First-principles data

We ran HSE06 ΔSCF on r2SCAN+rVV10 geometries on an O atom (bonded to C and In) of gaseous isopropoxodimethylindium (InMe2(OiPr)) (isolated molecule) (remark: its lab check passed, but lacked some of these elements) and found that its O 1s binding energy (referenced to the vacuum level, calibrated to one measured line) is 535.70 eV and its shift in O 1s core ionisation energy relative to oxygen attached to 2 H in H₂O gas is -4.20 eV.

We ran ωB97X-D3(BJ) on gaseous TeMe(NCO) (name: (isocyanato)(methyl)tellurium) and found that its zero-point energy is 1.363 eV, its minimum harmonic frequency ω_min is 24 cm^-1 and its highest harmonic vibrational frequency is 3208 cm^-1.

We ran r2SCAN+rVV10 on the reaction HCl(g) → HCl(surface, split or whole) on fully dehydroxylated, siloxane-bridged α-quartz SiO₂(0001) following uptake of 2.8 HCl/nm² on the clean surface (1.44 nm² slab cell) (remark: not checked against measurements; a rebuilt layer, which a real surface needn't reach) and found that its average ΔE of reaction over the coverage range from zero to the present coverage is -0.68 eV and its mean ΔE_rxn from 1.4 nm⁻² up to this coverage is -0.53 eV.

When a C atom (bonded to 2 C and F; one of 2 alike) of intact adsorbed hexafluorobutadiene on clean (010)-oriented NiSi surface (Pnma convention, b shorter than a and c) (coverage 0.89 × 10¹⁴ cm⁻²) is calculated with PBEsol ΔSCF on r2SCAN+rVV10 geometries (remark: not checked against measurements; the thin slab distorts; the surface is metastable, as it has a lower form; at best metastable, as a reacted form is lower), the core-level C 1s binding-energy shift (relative to C bonded to 2 C and F in gaseous C4F6, after adding the adsorbate-free surface's work function) is -2.88 eV.